DFT results

[PET-MAD-S 1.6 (machine-learned potential)] TiSnO4 [Pnc2], -2.4% uniaxial strain along [010]: elastic strain energy = 3.245 meV atom⁻¹, uniaxial stress σ (positive in tension) = -3.838 GPa
[PET-OMAD-S (machine-learned potential)] Cs2Sn4Cl5Br5 [Cm, monoclinic], -2.4% uniaxial strain along [100]: elastic strain energy = 1.673 meV atom⁻¹, uniaxial stress σ (positive in tension) = -0.734 GPa
[PBEsol+D3(BJ)] alpha-LiFeO2-type lithium indium oxide, +3% biaxial strain in the (001) plane: elastic strain energy = 15.02 meV atom⁻¹, average in-plane stress (σxx + σyy)/2 (tensile > 0) = 6.742 GPa
[vdW-DF-cx] fluorite thoria, +3.6% shear strain between [001] and [110]: elastic strain energy = 4.573 meV atom⁻¹, stress in shear = 2.815 GPa
[MACE-MPA-0 (machine-learned potential)] beta-lithium phosphate, +0.8% uniaxial strain along [001]: elastic strain energy = 0.241 meV atom⁻¹, uniaxial stress σ (positive in tension) = 0.943 GPa
[GFN1-xTB (tight binding)] Al2AsP [P-4m2, tetragonal], -0.5% uniaxial strain along [110]: elastic strain energy = 0.095 meV atom⁻¹, uniaxial stress σ (positive in tension) = -0.293 GPa
[PBEsol] La4LuSc3O12 [P-1, triclinic], +3% shear strain between [010] and [100]: elastic strain energy = 3.012 meV atom⁻¹, stress in shear = 2.396 GPa
[LDA] tellurium [Pm-3m, cubic], -3.6% biaxial strain in the (001) plane, other dimensions held (remark: doubtful: it includes the strain energy of another functional's geometry): elastic strain energy = 0.635 meV atom⁻¹
[PET-OMat-S (machine-learned potential)] Sr3CdFe2O6 [C2/m, monoclinic], -0.8% biaxial strain in the (100) plane: elastic strain energy = 1.097 meV atom⁻¹, average in-plane stress (σxx + σyy)/2 (tensile > 0) = -1.444 GPa
[PET-OMAD-S (machine-learned potential)] cubic antiperovskite Na3OCl, +2% biaxial strain in the (111) plane: elastic strain energy = 2.802 meV atom⁻¹, average in-plane stress (σxx + σyy)/2 (tensile > 0) = 1.236 GPa
[PET-OMat-S+D3(BJ) (machine-learned potential)] ScIn3N4 [Cm, monoclinic], +1.6% biaxial strain in the (001) plane: elastic strain energy = 4.907 meV atom⁻¹, average in-plane stress (σxx + σyy)/2 (tensile > 0) = 3.115 GPa
[SevenNet-0+D3(BJ) (machine-learned potential)] Cd3In2GeO8 [Cm, monoclinic], -1.5% biaxial strain in the (001) plane, other dimensions held: elastic strain energy = 5.837 meV atom⁻¹, average in-plane stress (σxx + σyy)/2 (tensile > 0) = -4.656 GPa
[PBE+D3(BJ)] Al4Se3S [P3m1, trigonal], -1% biaxial strain in the (0001) plane: elastic strain energy = 2.012 meV atom⁻¹, average in-plane stress (σxx + σyy)/2 (tensile > 0) = -1.230 GPa
[MACE-MPA-0 (machine-learned potential)] IrCo [R-3m, rhombohedral], -1% biaxial strain in the (0001) plane: elastic strain energy = 6.034 meV atom⁻¹, average in-plane stress (σxx + σyy)/2 (tensile > 0) = -7.658 GPa
[r2SCAN] copper(I) sulfide [Pn-3m, cubic], +3% biaxial strain in the (001) plane, other dimensions held: elastic strain energy = 14.49 meV atom⁻¹, average in-plane stress (σxx + σyy)/2 (tensile > 0) = 3.947 GPa
[CHGNet 0.3.0 (machine-learned potential)] La2YLuO6 [P3m1, trigonal], +0.5% uniaxial strain along [11-20]: elastic strain energy = 0.015 meV atom⁻¹, uniaxial stress σ (positive in tension) = 0.031 GPa
[MACE-MPA-0 (machine-learned potential)] Zr3CN2 [C2/m, monoclinic], +1.8% shear strain between [001] and [010]: elastic strain energy = 2.027 meV atom⁻¹, stress in shear = 2.887 GPa
[MACE-MPA-0 (machine-learned potential)] SrTiNi2Bi2 [R3m], -0.8% biaxial strain in the (0001) plane: elastic strain energy = 1.116 meV atom⁻¹, average in-plane stress (σxx + σyy)/2 (tensile > 0) = -0.962 GPa
[GFN1-xTB (tight binding)] Ge2Si [I-4m2, tetragonal], +1% biaxial strain in the (001) plane: elastic strain energy = 1.605 meV atom⁻¹, average in-plane stress (σxx + σyy)/2 (tensile > 0) = 1.071 GPa
[PET-OMat-S (machine-learned potential)] CoCu [P-6m2, hexagonal], +1.6% uniaxial strain along [11-20], other dimensions held: elastic strain energy = 2.357 meV atom⁻¹, uniaxial stress σ (positive in tension) = 4.003 GPa
[r²SCAN+D3(BJ)] rutile (titanium dioxide), +1% biaxial strain in the (001) plane: elastic strain energy = 2.481 meV atom⁻¹, average in-plane stress (σxx + σyy)/2 (tensile > 0) = 3.793 GPa
[MACE-MPA-0 (machine-learned potential)] YGaAl4N6 [Cm, monoclinic], +1.5% biaxial strain in the (100) plane: elastic strain energy = 4.761 meV atom⁻¹, average in-plane stress (σxx + σyy)/2 (tensile > 0) = 4.184 GPa
[r2SCAN] δ-AuSn [P63/mmc], +3% biaxial strain in the (10-10) plane, other dimensions held (remark: doubtful): elastic strain energy = 21.92 meV atom⁻¹
[PBEsol+D3(BJ)] zinc-blende InP [F-43m], -0.5% biaxial strain in the (001) plane: elastic strain energy = 0.353 meV atom⁻¹, average in-plane stress (σxx + σyy)/2 (tensile > 0) = -0.450 GPa
[PBEsol] galena (PbS) [Fm-3m], +2.4% uniaxial strain along [001], other dimensions held: elastic strain energy = 6.203 meV atom⁻¹, uniaxial stress σ (positive in tension) = 3.056 GPa
[PBE+D3(BJ)] β-BiI [C2/m], +3% uniaxial strain along [100], other dimensions held: elastic strain energy = 2.252 meV atom⁻¹, uniaxial stress σ (positive in tension) = 0.583 GPa
[PET-OMat-S (machine-learned potential)] MnCoPt6 [P4/mmm, tetragonal], +2.25% shear strain between [001] and [100]: elastic strain energy = 2.334 meV atom⁻¹, stress in shear = 2.230 GPa
[MACE-MPA-0 (machine-learned potential)] Sn2GeSiO8 [Cmmm], +2.4% uniaxial strain along [001]: elastic strain energy = 5.381 meV atom⁻¹, uniaxial stress σ (positive in tension) = 6.689 GPa
[SevenNet-0 (machine-learned potential)] Fe6GaSn [P4/mmm, tetragonal], +2.25% shear strain between [100] and [001]: elastic strain energy = 1.731 meV atom⁻¹, stress in shear = 1.884 GPa
[GFN1-xTB (tight binding)] CrTi2VC4 [C2/m, monoclinic], -1.6% biaxial strain in the (100) plane: elastic strain energy = 4.397 meV atom⁻¹, average in-plane stress (σxx + σyy)/2 (tensile > 0) = -6.996 GPa
[PET-OMat-S (machine-learned potential)] westerveldite (iron arsenide), +2.4% shear strain between [001] and [100]: elastic strain energy = 2.831 meV atom⁻¹, stress in shear = 2.788 GPa
[MACE-MPA-0 (machine-learned potential)] Cd2ZnTe3 [I-4m2, tetragonal], -3% biaxial strain in the (001) plane: elastic strain energy = 7.753 meV atom⁻¹, average in-plane stress (σxx + σyy)/2 (tensile > 0) = -1.242 GPa